formula & symmetry & system & theory & volume [Å³ per atom] \\
\hline
ordered Ge$_{0.25}$Sn$_{0.375}$Si$_{0.375}$ & R3m & pressure: 1.5 GPa & GFN1-xTB (tight binding) & 25.9 \\